Relaxed structures from a DFT study of a neutral N atom on As's site in clean GaAs(001)-β2(2×4)

They can include metastable forms and reference structures, such as a clean host or a free molecule. Learned potentials proposed many of the starting structures, and made any amorphous part.

A slab (As87Ga76H24N), relaxed in r2SCAN+rVV10 with the first 56 atoms held:
188
Lattice="15.9741 0 0 0 15.9741 0 0 0 27.5" pbc="T T F"
H 0.833 0 6
H 3.16 0 6
H 7.154 0 6
H 8.82 0 6
H 11.147 0 6
H 15.141 0 6
H 3.16 3.994 6
H 4.827 3.994 6
H 7.154 3.994 6
H 11.147 3.994 6
H 12.814 3.994 6
H 15.141 3.994 6
H 0.833 7.987 6
H 3.16 7.987 6
H 7.154 7.987 6
H 8.82 7.987 6
H 11.147 7.987 6
H 15.141 7.987 6
H 3.16 11.981 6
H 4.827 11.981 6
H 7.154 11.981 6
H 11.147 11.981 6
H 12.814 11.981 6
H 15.141 11.981 6
As 1.997 0 6.994
As 5.99 0 6.994
As 9.984 0 6.994
As 13.977 0 6.994
As 1.997 3.994 6.994
As 5.99 3.994 6.994
As 9.984 3.994 6.994
As 13.977 3.994 6.994
As 1.997 7.987 6.994
As 5.99 7.987 6.994
As 9.984 7.987 6.994
As 13.977 7.987 6.994
As 1.997 11.981 6.994
As 5.99 11.981 6.994
As 9.984 11.981 6.994
As 13.977 11.981 6.994
Ga 1.997 1.997 8.406
Ga 5.99 1.997 8.406
Ga 9.984 1.997 8.406
Ga 13.977 1.997 8.406
Ga 1.997 5.99 8.406
Ga 5.99 5.99 8.406
Ga 9.984 5.99 8.406
Ga 13.977 5.99 8.406
Ga 1.997 9.984 8.406
Ga 5.99 9.984 8.406
Ga 9.984 9.984 8.406
Ga 13.977 9.984 8.406
Ga 1.997 13.977 8.406
Ga 5.99 13.977 8.406
Ga 9.984 13.977 8.406
Ga 13.977 13.977 8.406
As 12.002 1.949 9.817
As 0.01 2.037 9.836
As 4.008 1.952 9.827
As 8.023 2.039 9.843
As 0.017 5.965 9.81
As 4.016 6.033 9.802
As 8.006 5.96 9.806
As 12 6.037 9.807
As 4.008 9.946 9.827
As 12.002 9.942 9.817
As 0.013 9.991 9.835
As 8.023 9.992 9.845
As 0.02 13.948 9.808
As 8.002 13.944 9.801
As 4.014 14.019 9.804
As 12 14.023 9.806
Ga 4.042 4.008 11.172
Ga 12.036 3.994 11.162
Ga 8.075 7.943 11.243
Ga 0.029 7.954 11.248
Ga 0.099 11.98 11.237
Ga 4.031 11.998 11.184
Ga 8.1 11.991 11.244
Ga 12.041 11.989 11.166
Ga 0.049 15.967 11.213
Ga 8.045 15.957 11.204
Ga 0.073 4.026 11.268
Ga 8.125 4.034 11.276
Ga 4.099 7.972 11.27
Ga 12.088 7.988 11.278
Ga 4.085 15.955 11.279
Ga 12.092 15.966 11.278
As 2.078 4.018 12.623
As 6.057 3.991 12.578
As 13.995 4.061 12.626
As 2.064 7.96 12.638
As 2.069 12.021 12.644
As 6.049 11.977 12.577
As 10.095 12.021 12.627
As 14.04 12 12.582
As 10.048 15.928 12.634
As 10.136 4.075 12.674
As 10.095 7.905 12.695
As 14.03 7.928 12.736
As 6.091 7.983 12.674
As 2.052 15.932 12.653
As 14.075 15.948 12.691
As 6.081 15.968 12.668
Ga 10.026 2.013 13.934
Ga 10.034 9.995 13.947
Ga 2.094 2.008 13.979
Ga 6.062 2.026 14.027
Ga 14.049 2.049 13.984
Ga 6.12 5.949 14.025
Ga 2.096 10.002 13.983
Ga 6.065 10.018 14.033
Ga 14.037 10.022 13.997
Ga 6.056 13.937 14.025
Ga 1.99 5.97 14.086
Ga 14.056 13.922 14.094
Ga 10.14 13.957 14.129
Ga 13.792 5.944 14.242
Ga 1.982 13.958 14.15
Ga 10.433 5.965 14.281
As 0.115 2.061 15.347
As 11.996 2.116 15.298
As 11.995 9.905 15.324
As 0.113 10.018 15.346
As 4.063 2.045 15.422
As 8.068 2.062 15.402
As 4.073 5.937 15.423
As 8.184 5.92 15.407
N 12.136 5.963 15.448
As 4.066 10.034 15.428
As 8.072 10.034 15.409
As 4.059 13.922 15.447
As 8.063 13.909 15.424
As 15.924 5.949 15.535
As 12.142 13.944 15.609
As 15.954 13.942 15.643
Ga 12.271 7.745 16.525
Ga 12.229 4.215 16.613
Ga 4.039 0.003 16.735
Ga 8.068 0.004 16.688
Ga 4.055 7.983 16.726
Ga 8.088 7.969 16.696
Ga 12.288 0.203 16.791
Ga 15.772 0.167 16.83
Ga 15.838 8.065 16.766
Ga 15.929 3.917 16.933
Ga 4.124 3.993 16.932
Ga 8.028 4.002 16.927
Ga 12.203 11.763 16.935
Ga 8.013 11.968 16.93
Ga 15.856 11.808 16.99
Ga 4.114 11.974 16.952
As 6.071 0.009 18.044
As 10.165 0.006 18.021
As 10.219 7.911 17.971
As 6.081 7.978 18.036
As 1.945 0.019 18.09
As 1.969 7.998 18.081
As 13.966 8.453 18.247
As 13.962 3.479 18.299
As 10.129 4.031 18.257
As 10.068 11.957 18.342
As 14.006 0.929 18.386
As 2.09 3.984 18.379
As 14.003 10.999 18.444
As 2.068 11.962 18.393
As 6.078 3.99 18.461
As 6.078 11.973 18.484
Ga 9.524 1.9 19.348
Ga 9.544 9.785 19.346
Ga 2.698 1.856 19.449
Ga 2.682 6.129 19.422
Ga 9.476 6.103 19.367
Ga 2.671 14.117 19.423
Ga 9.5 14.116 19.397
Ga 2.706 9.839 19.451
Ga 6.095 1.792 19.697
Ga 6.09 6.192 19.688
Ga 6.109 9.754 19.697
Ga 6.097 14.196 19.695
As 8.096 9.202 21.147
As 4.165 1.246 21.226
As 8.076 1.302 21.162
As 4.153 6.713 21.207
As 8.055 6.7 21.18
As 4.175 9.219 21.223
As 4.149 14.713 21.202
As 8.058 14.762 21.185

A slab (As87Ga76H24N), relaxed in r2SCAN+rVV10 with the first 56 atoms held:
188
Lattice="15.9741 0 0 0 15.9741 0 0 0 27.5" pbc="T T F"
H 0.833 0 6
H 3.16 0 6
H 7.154 0 6
H 8.82 0 6
H 11.147 0 6
H 15.141 0 6
H 3.16 3.994 6
H 4.827 3.994 6
H 7.154 3.994 6
H 11.147 3.994 6
H 12.814 3.994 6
H 15.141 3.994 6
H 0.833 7.987 6
H 3.16 7.987 6
H 7.154 7.987 6
H 8.82 7.987 6
H 11.147 7.987 6
H 15.141 7.987 6
H 3.16 11.981 6
H 4.827 11.981 6
H 7.154 11.981 6
H 11.147 11.981 6
H 12.814 11.981 6
H 15.141 11.981 6
As 1.997 0 6.994
As 5.99 0 6.994
As 9.984 0 6.994
As 13.977 0 6.994
As 1.997 3.994 6.994
As 5.99 3.994 6.994
As 9.984 3.994 6.994
As 13.977 3.994 6.994
As 1.997 7.987 6.994
As 5.99 7.987 6.994
As 9.984 7.987 6.994
As 13.977 7.987 6.994
As 1.997 11.981 6.994
As 5.99 11.981 6.994
As 9.984 11.981 6.994
As 13.977 11.981 6.994
Ga 1.997 1.997 8.406
Ga 5.99 1.997 8.406
Ga 9.984 1.997 8.406
Ga 13.977 1.997 8.406
Ga 1.997 5.99 8.406
Ga 5.99 5.99 8.406
Ga 9.984 5.99 8.406
Ga 13.977 5.99 8.406
Ga 1.997 9.984 8.406
Ga 5.99 9.984 8.406
Ga 9.984 9.984 8.406
Ga 13.977 9.984 8.406
Ga 1.997 13.977 8.406
Ga 5.99 13.977 8.406
Ga 9.984 13.977 8.406
Ga 13.977 13.977 8.406
As 0.02 2.023 9.814
As 4.007 1.957 9.823
As 8.01 2.027 9.82
As 12.001 1.953 9.814
As 0.013 5.985 9.824
As 4.015 6.035 9.805
As 8.016 5.989 9.827
As 11.999 6.036 9.804
As 4.007 9.943 9.824
As 12.001 9.939 9.82
As 0.016 10.007 9.822
As 8.017 10.011 9.831
As 0.01 13.929 9.826
As 8.015 13.922 9.826
As 4.015 14.019 9.805
As 11.999 14.025 9.804
Ga 0.102 4.004 11.227
Ga 4.035 4.009 11.176
Ga 8.097 4.013 11.237
Ga 12.037 4 11.16
Ga 4.037 11.993 11.177
Ga 12.036 11.995 11.163
Ga 0.052 15.964 11.204
Ga 8.042 15.957 11.196
Ga 0.028 8.008 11.254
Ga 4.094 7.977 11.275
Ga 8.084 8.007 11.258
Ga 12.088 7.973 11.279
Ga 0.071 11.954 11.274
Ga 8.135 11.959 11.291
Ga 4.089 15.962 11.271
Ga 12.089 15.971 11.272
As 2.075 4.025 12.63
As 6.05 3.997 12.573
As 10.09 4.021 12.618
As 14.041 4.009 12.565
As 2.059 7.953 12.649
As 2.072 12.016 12.633
As 6.056 11.981 12.578
As 13.989 11.951 12.631
As 2.057 15.943 12.639
As 10.043 15.952 12.624
As 6.089 7.986 12.676
As 10.108 8.012 12.718
As 14.025 8.005 12.743
As 10.15 11.958 12.695
As 6.081 15.972 12.663
As 14.075 15.964 12.675
Ga 2.099 2.012 13.979
Ga 6.063 2.032 14.019
Ga 10.039 2.013 13.973
Ga 14.059 2.048 14.002
Ga 6.061 5.951 14.03
Ga 2.062 10.001 13.975
Ga 6.115 10.021 14.026
Ga 6.06 13.943 14.024
Ga 14.036 5.934 14.063
Ga 1.999 5.967 14.12
Ga 10.129 5.968 14.09
Ga 14.044 13.934 14.051
Ga 1.997 13.965 14.117
Ga 10.119 13.968 14.077
Ga 10.379 10.007 14.189
Ga 13.766 10.026 14.167
As 12.023 2.033 15.345
As 0.031 10.036 15.317
N 12.05 10.013 15.299
As 0.122 2.047 15.356
As 4.07 2.046 15.422
As 8.064 2.059 15.406
As 4.059 5.935 15.441
As 8.069 5.933 15.422
As 4.069 10.033 15.411
As 8.172 10.051 15.392
As 4.057 13.923 15.435
As 8.066 13.909 15.417
As 12.11 6.037 15.55
As 12.108 13.891 15.527
As 15.967 5.948 15.578
As 15.966 13.946 15.576
Ga 12.24 8.386 16.505
Ga 12.208 11.595 16.594
Ga 4.054 0.001 16.728
Ga 8.076 -0.001 16.689
Ga 4.031 7.993 16.726
Ga 8.062 8.007 16.69
Ga 12.307 0.086 16.798
Ga 15.81 0.12 16.803
Ga 15.795 8.111 16.77
Ga 12.221 3.905 16.939
Ga 4.127 3.985 16.944
Ga 8.019 3.992 16.927
Ga 15.882 11.853 16.933
Ga 4.102 11.969 16.933
Ga 8.008 11.962 16.927
Ga 15.897 3.873 16.967
As 10.172 0.019 18.026
As 6.06 7.996 18.034
As 10.196 8.074 17.952
As 6.077 15.972 18.043
As 1.966 0.013 18.08
As 1.936 8.002 18.081
As 13.927 8.708 18.238
As 10.112 11.93 18.245
As 10.074 3.986 18.342
As 13.926 11.21 18.298
As 14.054 0.705 18.409
As 2.087 3.978 18.383
As 2.058 11.964 18.377
As 14.048 3.237 18.466
As 6.084 3.979 18.48
As 6.059 11.966 18.461
Ga 9.544 6.18 19.308
Ga 9.526 14.072 19.32
Ga 9.484 1.853 19.429
Ga 2.676 6.131 19.414
Ga 2.682 9.841 19.444
Ga 9.458 9.867 19.369
Ga 2.671 14.111 19.417
Ga 2.697 1.851 19.451
Ga 6.096 1.765 19.712
Ga 6.101 6.204 19.678
Ga 6.08 9.768 19.699
Ga 6.088 14.17 19.68
As 8.094 6.744 21.119
As 8.074 14.648 21.141
As 4.157 1.23 21.228
As 8.047 1.187 21.209
As 4.155 6.723 21.193
As 4.148 9.23 21.22
As 8.048 9.247 21.182
As 4.148 14.697 21.199

A slab (As87Ga76H24N), relaxed in r2SCAN+rVV10 with the first 56 atoms held:
188
Lattice="15.9741 0 0 0 15.9741 0 0 0 27.5" pbc="T T F"
H 0.833 0 6
H 3.16 0 6
H 7.154 0 6
H 8.82 0 6
H 11.147 0 6
H 15.141 0 6
H 3.16 3.994 6
H 4.827 3.994 6
H 7.154 3.994 6
H 11.147 3.994 6
H 12.814 3.994 6
H 15.141 3.994 6
H 0.833 7.987 6
H 3.16 7.987 6
H 7.154 7.987 6
H 8.82 7.987 6
H 11.147 7.987 6
H 15.141 7.987 6
H 3.16 11.981 6
H 4.827 11.981 6
H 7.154 11.981 6
H 11.147 11.981 6
H 12.814 11.981 6
H 15.141 11.981 6
As 1.997 0 6.994
As 5.99 0 6.994
As 9.984 0 6.994
As 13.977 0 6.994
As 1.997 3.994 6.994
As 5.99 3.994 6.994
As 9.984 3.994 6.994
As 13.977 3.994 6.994
As 1.997 7.987 6.994
As 5.99 7.987 6.994
As 9.984 7.987 6.994
As 13.977 7.987 6.994
As 1.997 11.981 6.994
As 5.99 11.981 6.994
As 9.984 11.981 6.994
As 13.977 11.981 6.994
Ga 1.997 1.997 8.406
Ga 5.99 1.997 8.406
Ga 9.984 1.997 8.406
Ga 13.977 1.997 8.406
Ga 1.997 5.99 8.406
Ga 5.99 5.99 8.406
Ga 9.984 5.99 8.406
Ga 13.977 5.99 8.406
Ga 1.997 9.984 8.406
Ga 5.99 9.984 8.406
Ga 9.984 9.984 8.406
Ga 13.977 9.984 8.406
Ga 1.997 13.977 8.406
Ga 5.99 13.977 8.406
Ga 9.984 13.977 8.406
Ga 13.977 13.977 8.406
As 0.019 2.022 9.814
As 4.007 1.962 9.818
As 8.013 2.029 9.819
As 12.001 1.953 9.814
As 0.023 5.961 9.803
As 7.976 6.008 9.837
As 11.997 6.031 9.8
As 4.049 6.084 9.841
As 11.998 9.944 9.813
As 0.023 10.009 9.814
As 0.019 13.949 9.802
As 8.004 13.943 9.798
As 4.014 14.015 9.798
As 11.999 14.023 9.802
As 4.042 9.896 9.862
As 7.985 9.967 9.858
Ga 4.045 4.026 11.15
Ga 0.105 3.998 11.23
Ga 8.096 4.023 11.219
Ga 12.035 3.999 11.161
Ga 0.099 7.978 11.2
Ga 0.104 11.986 11.229
Ga 4.047 11.979 11.151
Ga 8.094 11.979 11.22
Ga 12.035 11.989 11.161
Ga 0.047 15.966 11.205
Ga 8.049 15.958 11.193
Ga 12.043 7.979 11.262
Ga 4.088 15.961 11.257
Ga 12.091 15.968 11.271
Ga 4.385 7.974 11.425
Ga 7.76 7.972 11.381
As 6.053 4.1 12.545
As 6.053 11.871 12.546
As 2.084 4.039 12.614
As 10.088 4.038 12.615
As 14.041 4.015 12.563
As 2.16 7.952 12.612
N 6.081 7.979 12.596
As 9.957 7.952 12.619
As 2.084 12.004 12.614
As 10.088 12.003 12.615
As 14.04 11.998 12.563
As 2.056 15.941 12.627
As 10.051 15.941 12.628
As 6.083 15.969 12.644
As 14.071 7.968 12.658
As 14.071 15.955 12.681
Ga 6.069 6.28 13.756
Ga 6.069 9.682 13.755
Ga 2.092 2.021 13.95
Ga 10.04 2.019 13.95
Ga 14.052 2.049 13.992
Ga 6.065 2.083 13.977
Ga 2.101 9.982 13.957
Ga 10.034 9.983 13.96
Ga 14.053 10.025 13.985
Ga 6.066 13.884 13.977
Ga 14.054 5.946 14.061
Ga 2.011 5.994 14.097
Ga 10.126 5.991 14.101
Ga 14.053 13.922 14.067
Ga 1.999 13.952 14.09
Ga 10.133 13.951 14.091
As 12.013 2.036 15.336
As 0.119 2.052 15.334
As 4.128 6.001 15.312
As 8.008 5.991 15.311
As 0.121 10.027 15.329
As 4.133 9.965 15.296
As 8.001 9.975 15.296
As 12.014 10.012 15.333
As 4.074 2.052 15.371
As 8.057 2.062 15.37
As 4.072 13.914 15.387
As 8.06 13.904 15.386
As 0.008 5.961 15.567
As 12.127 5.965 15.57
As 0.007 13.939 15.571
As 12.126 13.944 15.572
Ga 4.063 0 16.672
Ga 8.071 0 16.661
Ga 4.049 7.987 16.686
Ga 8.086 7.987 16.676
Ga 12.305 0.119 16.789
Ga 15.805 0.124 16.778
Ga 4.166 4.03 16.833
Ga 7.969 4.03 16.841
Ga 12.306 8.105 16.798
Ga 15.804 8.11 16.786
Ga 4.168 11.929 16.833
Ga 7.968 11.929 16.842
Ga 12.215 3.874 16.935
Ga 15.895 3.879 16.942
Ga 12.214 11.849 16.933
Ga 15.896 11.852 16.941
As 1.975 0.013 18.02
As 6.07 0.001 18.005
As 10.154 0.012 18.018
As 1.971 8 18.039
As 6.07 7.988 18.015
As 10.159 7.999 18.037
As 2.122 4.001 18.286
As 10.016 4 18.289
As 2.124 11.943 18.286
As 10.015 11.942 18.288
As 14.059 0.711 18.398
As 6.066 3.998 18.428
As 14.059 8.696 18.406
As 6.066 11.953 18.43
As 14.053 3.238 18.458
As 14.053 11.222 18.457
Ga 2.688 14.102 19.341
Ga 9.447 14.102 19.343
Ga 2.708 1.865 19.372
Ga 9.428 1.865 19.372
Ga 2.678 6.129 19.377
Ga 9.457 6.128 19.379
Ga 2.699 9.838 19.407
Ga 9.437 9.838 19.408
Ga 6.069 14.178 19.643
Ga 6.069 1.78 19.66
Ga 6.069 6.203 19.665
Ga 6.069 9.754 19.684
As 4.131 1.238 21.176
As 8.007 1.238 21.179
As 4.124 6.717 21.18
As 8.013 6.716 21.183
As 4.132 9.224 21.204
As 8.005 9.224 21.207
As 4.122 14.703 21.152
As 8.014 14.703 21.154

A slab (As87Ga76H24N), relaxed in r2SCAN+rVV10 with the first 56 atoms held:
188
Lattice="15.9741 0 0 0 15.9741 0 0 0 27.5" pbc="T T F"
H 0.833 0 6
H 3.16 0 6
H 7.154 0 6
H 8.82 0 6
H 11.147 0 6
H 15.141 0 6
H 3.16 3.994 6
H 4.827 3.994 6
H 7.154 3.994 6
H 11.147 3.994 6
H 12.814 3.994 6
H 15.141 3.994 6
H 0.833 7.987 6
H 3.16 7.987 6
H 7.154 7.987 6
H 8.82 7.987 6
H 11.147 7.987 6
H 15.141 7.987 6
H 3.16 11.981 6
H 4.827 11.981 6
H 7.154 11.981 6
H 11.147 11.981 6
H 12.814 11.981 6
H 15.141 11.981 6
As 1.997 0 6.994
As 5.99 0 6.994
As 9.984 0 6.994
As 13.977 0 6.994
As 1.997 3.994 6.994
As 5.99 3.994 6.994
As 9.984 3.994 6.994
As 13.977 3.994 6.994
As 1.997 7.987 6.994
As 5.99 7.987 6.994
As 9.984 7.987 6.994
As 13.977 7.987 6.994
As 1.997 11.981 6.994
As 5.99 11.981 6.994
As 9.984 11.981 6.994
As 13.977 11.981 6.994
Ga 1.997 1.997 8.406
Ga 5.99 1.997 8.406
Ga 9.984 1.997 8.406
Ga 13.977 1.997 8.406
Ga 1.997 5.99 8.406
Ga 5.99 5.99 8.406
Ga 9.984 5.99 8.406
Ga 13.977 5.99 8.406
Ga 1.997 9.984 8.406
Ga 5.99 9.984 8.406
Ga 9.984 9.984 8.406
Ga 13.977 9.984 8.406
Ga 1.997 13.977 8.406
Ga 5.99 13.977 8.406
Ga 9.984 13.977 8.406
Ga 13.977 13.977 8.406
As 0.02 2.02 9.814
As 4.007 1.957 9.82
As 8.012 2.024 9.818
As 12.001 1.952 9.812
As 0.017 5.959 9.802
As 4.018 6.028 9.799
As 11.968 6.079 9.839
As 0.017 10.013 9.813
As 4.01 9.95 9.82
As 0.02 13.95 9.804
As 8.004 13.94 9.8
As 4.014 14.019 9.8
As 11.999 14.021 9.802
As 8.042 6.025 9.852
As 11.969 9.897 9.852
As 8.052 9.951 9.873
Ga 12.03 4.012 11.134
Ga 12.025 11.974 11.141
Ga 0.098 3.995 11.229
Ga 4.041 4.007 11.174
Ga 8.107 4.021 11.21
Ga 15.969 7.979 11.195
Ga 0.096 11.987 11.233
Ga 4.04 11.999 11.177
Ga 8.114 11.975 11.221
Ga 0.049 15.965 11.207
Ga 8.046 15.956 11.195
Ga 4.148 7.975 11.252
Ga 4.09 15.96 11.266
Ga 12.09 15.967 11.27
Ga 8.359 7.972 11.403
Ga 11.79 7.978 11.441
As 2.076 4.028 12.621
As 6.061 4.005 12.559
As 14.032 4.02 12.555
As 10.092 4.122 12.591
As 2.06 7.956 12.607
As 6.183 7.983 12.644
N 10.063 7.967 12.593
As 10.094 11.895 12.612
As 2.074 12.015 12.626
As 6.061 11.968 12.559
As 14.03 11.99 12.56
As 2.057 15.941 12.634
As 10.048 15.941 12.625
As 13.968 7.968 12.657
As 6.083 15.97 12.655
As 14.072 15.955 12.679
Ga 10.055 9.673 13.734
Ga 10.11 6.289 13.826
Ga 10.032 2.066 13.938
Ga 2.098 2.014 13.966
Ga 6.061 2.038 13.998
Ga 14.054 2.054 13.983
Ga 6.066 5.969 14.01
Ga 2.1 9.991 13.958
Ga 6.072 10 14.01
Ga 14.048 10.015 13.987
Ga 6.059 13.93 13.999
Ga 2.005 5.984 14.092
Ga 14.047 5.954 14.054
Ga 10.126 13.902 14.077
Ga 14.053 13.917 14.058
Ga 1.999 13.961 14.111
As 12.005 2.035 15.311
As 0.118 2.053 15.336
As 8.126 5.988 15.317
As 0.119 10.026 15.328
As 8.129 9.981 15.302
As 11.961 9.952 15.25
As 4.07 2.049 15.402
As 8.068 2.064 15.376
As 4.063 5.942 15.415
As 4.071 10.026 15.4
As 4.064 13.92 15.42
As 8.07 13.903 15.392
As 12.054 6.019 15.455
As 0.003 5.963 15.559
As 12.119 13.94 15.552
As 15.97 13.947 15.582
Ga 4.054 0.002 16.705
Ga 8.092 0 16.663
Ga 4.053 7.988 16.714
Ga 8.074 7.989 16.676
Ga 12.292 0.124 16.777
Ga 15.798 0.136 16.793
Ga 12.306 8.093 16.76
Ga 15.81 8.107 16.782
Ga 12.172 3.917 16.855
Ga 15.894 3.889 16.935
Ga 4.125 3.994 16.915
Ga 8.063 4.029 16.854
Ga 12.16 11.818 16.86
Ga 8.054 11.932 16.855
Ga 15.88 11.852 16.937
Ga 4.118 11.967 16.917
As 6.087 0.002 18.007
As 10.164 0.013 18.026
As 6.078 7.988 18.027
As 10.167 7.999 18.027
As 1.962 0.015 18.056
As 1.963 7.999 18.062
As 10.061 3.997 18.331
As 10.053 11.952 18.333
As 14.035 0.76 18.383
As 14.013 3.295 18.401
As 2.086 3.984 18.357
As 6.104 4.005 18.414
As 14.042 8.675 18.38
As 13.996 11.196 18.389
As 6.097 11.949 18.417
As 2.076 11.962 18.359
Ga 2.697 1.856 19.419
Ga 9.469 1.862 19.398
Ga 2.672 6.129 19.403
Ga 9.479 6.139 19.386
Ga 2.689 9.84 19.431
Ga 9.462 9.829 19.414
Ga 2.675 14.114 19.39
Ga 9.483 14.111 19.37
Ga 6.106 14.173 19.641
Ga 6.108 1.788 19.656
Ga 6.089 6.197 19.673
Ga 6.087 9.762 19.689
As 4.173 1.239 21.182
As 8.034 1.24 21.191
As 4.141 6.718 21.185
As 8.032 6.718 21.189
As 4.148 9.224 21.208
As 8.025 9.224 21.21
As 4.162 14.705 21.158
As 8.04 14.707 21.169

A slab (As87Ga76H24N), relaxed in r2SCAN+rVV10 with the first 56 atoms held:
188
Lattice="15.9741 0 0 0 15.9741 0 0 0 27.5" pbc="T T F"
H 0.833 0 6
H 3.16 0 6
H 7.154 0 6
H 8.82 0 6
H 11.147 0 6
H 15.141 0 6
H 3.16 3.994 6
H 4.827 3.994 6
H 7.154 3.994 6
H 11.147 3.994 6
H 12.814 3.994 6
H 15.141 3.994 6
H 0.833 7.987 6
H 3.16 7.987 6
H 7.154 7.987 6
H 8.82 7.987 6
H 11.147 7.987 6
H 15.141 7.987 6
H 3.16 11.981 6
H 4.827 11.981 6
H 7.154 11.981 6
H 11.147 11.981 6
H 12.814 11.981 6
H 15.141 11.981 6
As 1.997 0 6.994
As 5.99 0 6.994
As 9.984 0 6.994
As 13.977 0 6.994
As 1.997 3.994 6.994
As 5.99 3.994 6.994
As 9.984 3.994 6.994
As 13.977 3.994 6.994
As 1.997 7.987 6.994
As 5.99 7.987 6.994
As 9.984 7.987 6.994
As 13.977 7.987 6.994
As 1.997 11.981 6.994
As 5.99 11.981 6.994
As 9.984 11.981 6.994
As 13.977 11.981 6.994
Ga 1.997 1.997 8.406
Ga 5.99 1.997 8.406
Ga 9.984 1.997 8.406
Ga 13.977 1.997 8.406
Ga 1.997 5.99 8.406
Ga 5.99 5.99 8.406
Ga 9.984 5.99 8.406
Ga 13.977 5.99 8.406
Ga 1.997 9.984 8.406
Ga 5.99 9.984 8.406
Ga 9.984 9.984 8.406
Ga 13.977 9.984 8.406
Ga 1.997 13.977 8.406
Ga 5.99 13.977 8.406
Ga 9.984 13.977 8.406
Ga 13.977 13.977 8.406
As 11.998 1.948 9.814
As 0.022 2.016 9.814
As 7.971 5.912 9.839
As 0.022 5.97 9.802
As 11.997 6.043 9.801
As 4.006 9.939 9.817
As 12.001 9.939 9.814
As 0.019 10.007 9.814
As 8.014 10.008 9.818
As 8.004 13.948 9.797
As 0.019 13.952 9.803
As 4.014 14.023 9.797
As 11.999 14.025 9.802
As 4.047 2.017 9.873
As 7.979 2.067 9.861
As 4.054 5.966 9.852
Ga 11.983 4.003 11.147
Ga 4.1 0.001 11.243
Ga 0.154 4 11.213
Ga 0.052 7.981 11.212
Ga 4.099 7.956 11.242
Ga 8.039 7.957 11.178
Ga 0.099 11.986 11.225
Ga 4.033 11.995 11.162
Ga 8.106 11.993 11.231
Ga 12.039 11.988 11.156
Ga 0.052 15.964 11.212
Ga 8.037 15.971 11.179
Ga 12.086 7.983 11.277
Ga 12.086 15.966 11.276
Ga 4.351 4.007 11.376
Ga 7.791 4.005 11.414
As 14.04 4.014 12.538
As 6.053 11.981 12.548
As 6.084 0.098 12.636
As 2.17 4.028 12.605
N 6.064 3.998 12.552
As 9.988 4.028 12.595
As 2.066 7.942 12.625
As 6.083 7.884 12.634
As 10.041 7.942 12.625
As 2.074 12.013 12.618
As 10.097 12.012 12.618
As 14.039 12 12.565
As 10.041 15.949 12.624
As 2.067 15.95 12.625
As 14.071 7.966 12.68
As 14.071 15.956 12.68
Ga 6.067 2.338 13.759
Ga 6.068 5.652 13.761
Ga 2.093 2.026 13.959
Ga 10.036 2.028 13.955
Ga 14.051 2.056 13.981
Ga 2.093 9.99 13.952
Ga 6.065 9.972 13.977
Ga 10.038 9.989 13.952
Ga 14.051 10.031 13.994
Ga 6.066 13.985 13.977
Ga 14.052 5.928 14.058
Ga 2.004 5.953 14.1
Ga 10.127 5.95 14.096
Ga 14.052 13.927 14.069
Ga 2.001 13.967 14.092
Ga 10.131 13.966 14.092
As 12.014 2.039 15.329
As 0.114 2.054 15.33
As 4.129 2.108 15.296
As 8.005 2.116 15.298
As 4.124 5.876 15.313
As 8.01 5.868 15.315
As 0.119 10.031 15.335
As 12.011 10.015 15.337
As 4.076 10.026 15.373
As 8.055 10.037 15.372
As 4.075 13.93 15.388
As 8.058 13.92 15.388
As 0.003 5.948 15.568
As 12.127 5.952 15.567
As 0.007 13.943 15.573
As 12.125 13.948 15.574
Ga 4.108 0.046 16.615
Ga 8.027 0.044 16.606
Ga 4.106 7.945 16.616
Ga 8.029 7.947 16.607
Ga 12.298 0.124 16.79
Ga 15.809 0.128 16.78
Ga 12.299 8.098 16.792
Ga 15.809 8.103 16.781
Ga 12.219 3.867 16.938
Ga 15.889 3.871 16.948
Ga 4.12 3.988 16.882
Ga 8.016 3.988 16.891
Ga 12.215 11.853 16.934
Ga 15.893 11.857 16.943
Ga 4.129 11.975 16.89
Ga 8.007 11.975 16.899
As 2.015 0.043 17.972
As 6.07 0.017 18.008
As 10.115 0.041 17.972
As 2.013 7.976 17.974
As 6.07 7.974 18.007
As 10.118 7.976 17.974
As 2.091 3.981 18.331
As 10.047 3.981 18.335
As 2.092 11.968 18.329
As 10.046 11.967 18.333
As 14.057 0.705 18.398
As 6.066 3.982 18.433
As 14.057 8.688 18.401
As 6.066 11.97 18.441
As 14.051 3.232 18.464
As 14.051 11.216 18.457
Ga 2.689 14.136 19.335
Ga 9.445 14.135 19.338
Ga 2.7 1.858 19.395
Ga 9.435 1.857 19.396
Ga 2.679 6.128 19.366
Ga 9.456 6.128 19.368
Ga 2.709 9.824 19.367
Ga 9.426 9.824 19.369
Ga 6.068 14.189 19.65
Ga 6.068 1.788 19.679
Ga 6.068 6.185 19.661
Ga 6.068 9.757 19.668
As 4.131 1.241 21.194
As 8.005 1.241 21.196
As 4.123 6.715 21.169
As 8.012 6.714 21.172
As 4.128 9.219 21.182
As 8.007 9.22 21.184
As 4.119 14.711 21.156
As 8.015 14.71 21.159
